PET-OMat-S (machine-learned potential) gives GaCaLi in P-6m2 a heat of formation of -0.27 eV per atom.
PBEsol gives NbAlPb2O6 in Pmm2 a heat of formation of -2.25 eV per atom.
PBE+U predicts that MnNa8O6 in P63cm has a heat of formation of -1.61 eV per atom.
SCAN predicts that NbBiSn2O6 in P4/mmm (remark: doubtful: it includes the strain energy of another functional's geometry) has a heat of formation of -1.36 eV per atom.
rSCAN predicts that GaAl4As4Bi in R3m (remark: doubtful: it includes the strain energy of another functional's geometry) has a heat of formation of -0.46 eV per atom.
PBE predicts that CrNb2B2 in P4/mbm has a heat of formation of -0.63 eV per atom.
SevenNet-0 (machine-learned potential) predicts that PdZr3Ni2Si3 in P3m1 has a heat of formation of -0.52 eV per atom.
SCAN predicts that ordered Ga0.25Al0.75P in Cm (remark: doubtful: it includes the strain energy of another functional's geometry) has a heat of formation of -0.68 eV per atom.
MACE-MPA-0 (machine-learned potential) predicts that Fe2Pt in R32 has a heat of formation of -0.08 eV per atom.
PBEsol gives ScInYN3 in P-3m1 (remark: doubtful: it includes the strain energy of another functional's geometry) a heat of formation of -1.25 eV per atom.
revTPSS predicts that RuNi in R-3m (remark: doubtful: it includes the strain energy of another functional's geometry) has a heat of formation of 0.19 eV per atom.
PBEsol+D3(BJ) predicts that ordered InSe0.75S0.25 in P3m1 (remark: doubtful: it includes the strain energy of another functional's geometry) has a heat of formation of -0.46 eV per atom.
r²SCAN gives wurtzite Si0.5Ge0.5 a heat of formation of 0.04 eV per atom.
r²SCAN predicts that CuAgRbBr4 in I-4m2 (remark: doubtful: it includes the strain energy of another functional's geometry) has a heat of formation of -0.87 eV per atom.
MACE-MPA-0 (machine-learned potential) gives rocksalt GeSe in Fm-3m a heat of formation of -0.22 eV per atom. Measurements on GeSe (Pnma) find a formation enthalpy of -50.3 kJ/mol (298.15 K).
PET-OMat-S (machine-learned potential) predicts that ordered TaReSe0.5Te3.5 in P3m1 (remark: doubtful: it includes the strain energy of another functional's geometry) has a heat of formation of -0.11 eV per atom.